Task: estimate the r²SCAN+rVV10+SOC result for Ge substituting for Sb (site 2 of 2) in GaAl3P2Sb2 [Cm] (1 in 12).
Answer: substitutional energy 0.70 eV

Task: estimate the BEEF-vdW result for Pt incorporated on the Cu sublattice (PtCu) (4-fold site) in orthorhombic Cu₃MgBa₂Sb₄ [C222, #21] (substitution level 1/9) (remark: doubtful: it includes the strain energy of another functional's geometry).
Answer: substitutional energy -0.49 eV

Task: estimate the PET-OMat-S (machine-learned potential) result for Cd incorporated on the Si sublattice (CdSi) (next to 3 Co and 6 Ti) in hexagonal CoTiSi [P-62m, #189] (substitution level 1/9).
Answer: substitutional energy 3.48 eV

Task: estimate the HSE06 hybrid DFT result for Sc substituting for Cu (site 2 of 2) in Cu3SbS4 [Pmn21] (1 in 12).
Answer: substitutional energy -2.78 eV

Task: estimate the DFT (PBEsol) result for C incorporated on the N sublattice (CN) (next to 4 Hf and 2 Zr) in tetragonal NbZr₂Hf₂N₅ [I4mm, #107] (substitution level 1/25) (remark: doubtful: two programs disagree under PBEsol).
Answer: substitutional energy 1.60 eV

Task: estimate the r2SCAN meta-GGA result for Ge substituting for Ga (next to 2 As and 2 P) in Ga3Al4PAs6 [Cm] (1 in 6).
Answer: substitutional energy 1.74 eV

Q: What does r²SCAN+SOC give for S incorporated on the P sublattice (SP) (next to 2 Al and 2 In) in monoclinic Al₂In₄N₃P₃ [Cm, #8] (substitution level 1/9) (remark: doubtful: it includes the strain energy of another functional's geometry)?
A: The substitutional energy is -1.38 eV.

Task: estimate the HSE06 hybrid DFT result for Ru substituting for Rh in KSrRhH6 [F-43m] (1 in 8) (remark: doubtful: it includes the strain energy of another functional's geometry).
Answer: substitutional energy 2.02 eV